First-principles data

β-phase Ga2O3 (010) facet with a hydroxyl layer of 5.8 terminally bound and 5.8 bridge-bonded OH per nm², surface Ga atom (bonded to 4 O, and to O of the adsorbate; 1.9 Å below the adsorbate-free surface's top heavy atom) beside reacted atomic O (turned into HO2 (with OH from the slab, on Ga)), adsorption density 0.73 nm⁻² by PBEsol ΔSCF on r2SCAN+rVV10 geometries (remark: its lab check passed, but had no case like this; its calibration, in a metal, may not carry over; other products may be lower) => Ga 2p3/2 core-level binding energy (CLBE, from the surface's pre-adsorption vacuum level, aligned to one measured peak) 1122.32 eV
gallium zinc oxide (amorphous, 1 Ga per 1 Zn), O atom (bonded to 3 Ga; 2.84 Å from the defect) at an O vacancy holding one H (charge -1; as H on metal; the missing O was bonded to 1 Ga and 3 Zn; nearest metals Ga at 1.8 Å, Zn at 2.6 Å, Zn at 2.6 Å, Zn at 2.7 Å and Ga at 2.8 Å) by r2SCAN meta-GGA (remark: not checked against measurements; a learned potential made the glass; metals trap two of the electrons; includes a lasting rearrangement of the glass; without the cell's charged background, about 0.2 eV higher per unit of positive charge; with the core hole its sign may differ) => O 1s binding energy shift without final-state effects, relative to the O average in the defect-free film 0.83 eV, initial-state O 1s core-level shift (CLS) from the same atom's binding energy in the pristine structure 0.03 eV
gas-phase protolysis NiCp2 + HBr → NiCpBr + CpH by r2SCAN-D4//ωB97X-D3(BJ) (remark: the same calculation in ωB97M-V missed its lab check on activation energies; part of the path wasn't followed, so the barrier may be higher) => enthalpic barrier at 298 K from infinitely separated reactants along the triplet reaction path 45.7 kJ/mol
amorphous 1:4:1 indium-gallium-zinc oxide, O atom (bonded to 1 In and 2 Ga; 3.03 Å from the defect) at an O vacancy (charge 0; the missing O was bonded to 3 Ga; nearest metals Ga at 1.4 Å, Ga at 1.7 Å, Ga at 2.4 Å, Ga at 3.5 Å and In at 3.6 Å) by HSE06 on r2SCAN geometries (remark: such values missed their lab check; a learned potential made the glass) => ¹⁷O quadrupole coupling constant (C_Q) 5.55 MHz
amorphous 5:1:6 indium-gallium-zinc oxide, O atom (bonded to 2 In and 2 Zn; 3.30 Å from the defect) at interstitial H (charge +1; as a hydroxyl; nearest metals Zn at 2.4 Å, Ga at 2.6 Å, Zn at 2.6 Å, Zn at 2.7 Å and In at 2.8 Å) by LAK on r2SCAN geometries (remark: such values missed their lab check; a learned potential made the glass) => ¹⁷O quadrupole coupling constant (C_Q) 1.27 MHz
oxidation of SiH2(SiH3)-H at its Si-H bond by H2O2 with added HF in aqueous solution (cluster model of Si), 3 additional explicit waters, 1 M preassociated etchant, alternative (not the lowest) path, one-step oxidation by r2SCAN-D4/SMD//B3LYP-D4 (remark: this method missed its lab check) => free energy of activation ΔG_act (25 °C, max. rise from reactants or any prior minimum) 100.0 kJ/mol
reaction dmap* + H2O2* → Hdmap* + OOH* on Ni(111), Hdmap: 1-dimethylamino-2-propanol, dmap: 1-dimethylamino-2-propoxide by harmonic transition-state theory on r2SCAN+rVV10//rev-vdW-DF2 (remark: the same calculation in rev-vdW-DF2 missed its lab check on barriers; close to its periodic image, so may depend on the cell's size; no saddle was found on the path; a reactant or product has no intact minimum; further bonds break past the saddle) => log10(kf/s⁻¹) at 200 °C, per site at unit coverages 9.5, log10(kf/s⁻¹) at 300 °C, per site at unit coverages 10.1, log10(kf/s⁻¹) at 400 °C, per site at unit coverages 10.5
C [Fd-3m], Ir on C's site, charge +1 by HSE06 (partly with r2SCAN force constants) + T-matrix (remark: not checked against measurements; from a small supercell, whose images affect the defect strongly) => f_res,min from the phonon scattering phase shifts, sharp or broad resonance 5.0 THz